DFT results

Calculations on Ba₂PdO₃ in Immm, #71 with r2SCAN yield an energy offset between the first and second valence bands of 0.24 eV.
Calculations on ZnTe₂O₅ in Pbcn, #60 with r2SCAN yield an energy offset between the first and second valence bands of 0.33 eV.
With r2SCAN, we obtain for SrPdGeO₅ in C2/c, #15 an energy offset between the first and second valence bands of 1.11 eV.
With r2SCAN+rVV10, we obtain for Tl₃NdY₂Se₆ in C2/m, #12 an energy offset between the first and second valence bands of 1.03 eV.
Calculations on KIn₃S₅ in C2/m, #12 with r2SCAN yield an energy offset between the first and second valence bands of 0.00 eV.
Calculations on SrGa2S4 in Cccm with r2SCAN yield an energy offset between the first and second valence bands of 0.00 eV.
With r2SCAN+rVV10, we obtain for Cs₄Pm₃TbSe₈ in R-3m, #166 an energy offset between the first and second valence bands of 0.00 eV.
With r2SCAN, we obtain for BaThV2O8 in P-3m1 an energy offset between the first and second valence bands of 0.02 eV.
Calculations on cesium sodium hexacyanocobaltate(III) in P2₁/c, #14 with r2SCAN yield an energy offset between the first and second valence bands of 0.00 eV.
Calculations on YAuTe₂ in Ima2, #46 with r2SCAN+rVV10 yield an energy offset between the first and second valence bands of 0.00 eV.
With r2SCAN, we obtain for Li₇VAs₄ in C2/c, #15 an energy offset between the first and second valence bands of 0.03 eV.
With r2SCAN, we obtain for AgSbF4 in I41md an energy offset between the first and second valence bands of 1.71 eV.